Calculated properties

ScInAlN3 (C2/c), (010) surface, 14.0 Å film by HISS => E$_{vac}$ − E$_{CBM}$ 4.26 eV
(100) CuAsSe surface (Pnma), 11.6-Å-thick slab by hybrid DFT (HSE06) (remark: doubtful) => E$_{vac}$ − E$_{CBM}$ 4.45 eV
(100) HgZn$_2$SSe$_2$ surface (I$\bar{4}$m2), 4.0-Å-thick slab by DFT (PBEsol) => E$_{vac}$ − E$_{CBM}$ 3.66 eV
gallium fluoride (GaF$_3$), (10$\bar{1}$0) thin film, ~7 Å thick by hybrid DFT (HSE06) => E$_{vac}$ − E$_{CBM}$ 4.92 eV
(100) GaAl$_2$N$_3$ surface (I$\bar{4}$m2), 9.4-Å-thick slab by AM05 => E$_{vac}$ − E$_{CBM}$ 3.14 eV
(010) GaAl$_4$PAs$_4$ surface (Cm), 8.0-Å-thick slab by GAM => E$_{vac}$ − E$_{CBM}$ 3.70 eV
(11$\bar{2}$0) KMgSbCl$_6$ surface (P312), 6.7-Å-thick slab by r2SCAN+D3(BJ) => E$_{vac}$ − E$_{CBM}$ 3.52 eV
Bi$_2$Sb$_4$Se$_3$Te$_6$ (Cm), nanosheet, number of layers: 2 by PBEsol+D3(BJ) (remark: doubtful) => E$_{vac}$ − E$_{CBM}$ 4.43 eV